HISS predicts that intermetallic NbRuIrCo [Pmmm, no. 47] has a lowest optical-branch frequency at the BZ center (negative for an imaginary mode) of 161.3 cm^-1.